HSE06 with r2SCAN's spin-orbit shift run on monolayer CH stacked on monolayer BiClTe finished: calculated Eg(BiClTe) = 1.54 eV, calculated Eg(CH) = 4.32 eV
HSE06 with r2SCAN's spin-orbit shift run on monolayer MoSe2 stacked on monolayer In2Se3-tet finished: calculated Eg(In2Se3-tet) = 1.50 eV, calculated Eg(MoSe2) = 1.79 eV
HSE06 with r2SCAN's spin-orbit shift run on monolayer WTeSe stacked on monolayer MoS2 finished: calculated Eg(MoS2) = 2.07 eV, calculated Eg(WTeSe) = 1.49 eV
HSE06 with r2SCAN's spin-orbit shift run on SnS on PtSe2 finished: calculated Eg(PtSe2) = 1.74 eV, calculated Eg(SnS) = 2.13 eV
HSE06 with r2SCAN's spin-orbit shift run on monolayer YOI stacked on monolayer MoSi2N4 finished: calculated Eg(MoSi2N4) = 2.40 eV, calculated Eg(YOI) = 4.44 eV
HSE06 with r2SCAN's spin-orbit shift run on monolayer ZrNBr stacked on monolayer HfNBr finished: calculated Eg(HfNBr) = 2.97 eV, calculated Eg(ZrNBr) = 2.58 eV
HSE06 with r2SCAN's spin-orbit shift run on monolayer Mo0.25W0.75Te2 stacked on monolayer PtSeS finished: calculated Eg(PtSeS) = 2.11 eV, calculated Eg(Mo0.25W0.75Te2) = 1.22 eV
HSE06 with r2SCAN's spin-orbit shift run on monolayer WSi2N4 stacked on monolayer BiBrTe finished: calculated Eg(BiBrTe) = 1.41 eV, calculated Eg(WSi2N4) = 2.73 eV
HSE06 with r2SCAN's spin-orbit shift run on Mo0.5W0.5Se2 on WSeS finished: calculated Eg(WSeS) = 1.90 eV, calculated Eg(Mo0.5W0.5Se2) = 1.76 eV
HSE06 with r2SCAN's spin-orbit shift run on PbI2 on PtSe2 finished: calculated Eg(PtSe2) = 1.74 eV, calculated Eg(PbI2) = 2.54 eV
HSE06 with r2SCAN's spin-orbit shift run on Mo0.75W0.25Te2 on WSTe finished: calculated Eg(WSTe) = 1.65 eV, calculated Eg(Mo0.75W0.25Te2) = 1.33 eV
HSE06 with r2SCAN's spin-orbit shift run on monolayer CdBr2 stacked on monolayer WSeS finished: calculated Eg(WSeS) = 1.90 eV, calculated Eg(CdBr2) = 4.38 eV
HSE06 with r2SCAN's spin-orbit shift run on monolayer MoS2 stacked on monolayer BiTeI finished: calculated Eg(BiTeI) = 1.17 eV, calculated Eg(MoS2) = 2.07 eV
HSE06 with r2SCAN's spin-orbit shift run on monolayer WSi2N4 stacked on monolayer HfS2 finished: calculated Eg(HfS2) = 2.01 eV, calculated Eg(WSi2N4) = 2.73 eV
HSE06 with r2SCAN's spin-orbit shift run on monolayer MoO3 stacked on monolayer BiOI (remark: unreliable, as it has next to no gap) finished: calculated Eg(BiOI) = 2.01 eV, calculated Eg(MoO3) = 3.04 eV
HSE06 with r2SCAN's spin-orbit shift run on In2Se3-tet on HfNI finished: calculated Eg(HfNI) = 1.37 eV, calculated Eg(In2Se3-tet) = 1.50 eV
HSE06 with r2SCAN's spin-orbit shift run on monolayer Bi2Te3 stacked on monolayer phosphorene finished: calculated Eg(phosphorene) = 1.55 eV
HSE06 with r2SCAN's spin-orbit shift run on monolayer arsenene stacked on monolayer SnSb2Te4 finished: calculated Eg(SnSb2Te4) = 0.585 eV, calculated Eg(arsenene) = 2.12 eV
HSE06 with r2SCAN's spin-orbit shift run on monolayer MoSeTe stacked on monolayer ZrSeS (remark: unreliable, as it has next to no gap) finished: calculated Eg(ZrSeS) = 1.38 eV, calculated Eg(MoSeTe) = 1.59 eV
HSE06 with r2SCAN's spin-orbit shift run on monolayer MoSe2 stacked on monolayer PtSTe finished: calculated Eg(PtSTe) = 1.23 eV, calculated Eg(MoSe2) = 1.79 eV
HSE06 with r2SCAN's spin-orbit shift run on monolayer CaI2 stacked on monolayer ZrNCl finished: calculated Eg(ZrNCl) = 2.88 eV, calculated Eg(CaI2) = 4.65 eV
HSE06 with r2SCAN's spin-orbit shift run on monolayer SbI3 stacked on monolayer In2Se3-oct finished: calculated Eg(In2Se3-oct) = 1.50 eV, calculated Eg(SbI3) = 2.42 eV
HSE06 with r2SCAN's spin-orbit shift run on In2Se3-tet on GaSe finished: calculated Eg(GaSe) = 2.98 eV, calculated Eg(In2Se3-tet) = 1.50 eV
HSE06 with r2SCAN's spin-orbit shift run on monolayer Ca(OH)2 stacked on monolayer SnS2 finished: calculated Eg(SnS2) = 2.46 eV, calculated Eg(Ca(OH)2) = 5.13 eV
HSE06 with r2SCAN's spin-orbit shift run on CaFI on Bi2Se3 finished: calculated Eg(Bi2Se3) = 0.915 eV, calculated Eg(CaFI) = 5.25 eV
HSE06 with r2SCAN's spin-orbit shift run on LaOCl on PtS2 finished: calculated Eg(PtS2) = 2.62 eV, calculated Eg(LaOCl) = 5.90 eV
HSE06 with r2SCAN's spin-orbit shift run on monolayer TeO2 stacked on monolayer GaGeTe finished: calculated Eg(GaGeTe) = 1.58 eV, calculated Eg(TeO2) = 3.67 eV
HSE06 with r2SCAN's spin-orbit shift run on SnO on BiOI finished: calculated Eg(BiOI) = 2.01 eV, calculated Eg(SnO) = 3.96 eV
HSE06 with r2SCAN's spin-orbit shift run on monolayer BiOCl stacked on monolayer PtSeS finished: calculated Eg(PtSeS) = 2.11 eV, calculated Eg(BiOCl) = 3.51 eV
HSE06 with r2SCAN's spin-orbit shift run on monolayer PtSeS stacked on monolayer Mo0.5W0.5S2 finished: calculated Eg(Mo0.5W0.5S2) = 2.05 eV, calculated Eg(PtSeS) = 2.11 eV
HSE06 with r2SCAN's spin-orbit shift run on BiOCl on MoSSe finished: calculated Eg(MoSSe) = 1.94 eV, calculated Eg(BiOCl) = 3.51 eV
HSE06 with r2SCAN's spin-orbit shift run on monolayer GaS stacked on monolayer Mo0.5W0.5Te2 finished: calculated Eg(Mo0.5W0.5Te2) = 1.29 eV, calculated Eg(GaS) = 3.30 eV